Computed values

RPBE predicts that interstitial carbon at an asymmetric 70° grain boundary in hexagonal close-packed ruthenium, boundary planes (10 -6 -4 1)/(8 -6 -2 -9) (number 19 of 94 candidate sites, most stable first, ranked by a machine-learned force field, solute areal density 0.99 nm⁻²) (remark: not checked against measurements) has an energy of segregation from the most favorable bulk Ru site (negative for exothermic segregation) of -1.08 eV.